Simulation summary

We ran r2SCAN on LuNbS₄ [C2/c] and found that its electron band mass is 0.40 m₀.

We ran r2SCAN+SOC on CaInAlGe2 [P3m1] and found that its density of states N(E) averaged over approximately E_F ± 0.2 eV is 0.081 states/eV per atom.

We ran PBEsol on Ru₆ZnGaSn₄ [P6/mmm] (remark: without LO-TO splitting) and found that its highest phonon wavenumber at q = 0 (without LO–TO splitting) is 288 cm-1.

We ran r2SCAN on ZnCd3Zr4Bi4 [I4mm] and found that its lowest optical phonon frequency at Γ (imaginary shown as negative) is 55.75 cm-1.

When ZrTiPt [Imma] is calculated with OFR2, the density of states N(E) averaged over approximately E_F ± 0.2 eV is 0.935 states/eV per atom.

When IrTeCl [P3m1] is calculated with r2SCAN+D3(BJ), the lowest optical phonon frequency at Γ (imaginary shown as negative) is 149.7 cm-1, the isotropic average of the lattice thermal conductivity tensor at 300 K is 12.86 W m-1 K-1, the basal-plane (⊥ c) lattice thermal conductivity at T = 300 K is 18.48 W m-1 K-1, the c-axis component of the lattice thermal conductivity tensor at 300 K is 1.595 W m-1 K-1 and the κ_l,avg (300 K, no isotope scattering) is 13.04 W m-1 K-1.

We ran MACE-MPA-0 (machine-learned potential) on Ba2AgO3 [Immm] and found that its bulk modulus B is 73 GPa.

We ran r2SCAN on K₂MgSnS₄ [I-42m] (at the lattice parameters of K₂MgGeS₄) and found that its static dielectric constant is 7.3.

We ran SG4 on LiInSeTe [R3m] and found that its average volume per atom is 28.8 Å^3/atom.

When BeZn2PbTe4 [P-42m] is calculated with PBEsol, the density of states N(E) averaged over approximately E_F ± 0.2 eV is 0.073 states/eV per atom.

We ran HSEsol on TiAu₂Al [P6₃/mmc] and found that its average volume per atom is 16.8 Å^3/atom.

We ran HSE06 on ordered Sr₃As₁.₅P₀.₅ [Cm] (remark: doubtful: it relaxed to a cell whose proportions differ from the given one's by over 8%) and found that its theoretical electronic band gap is 1.82 eV.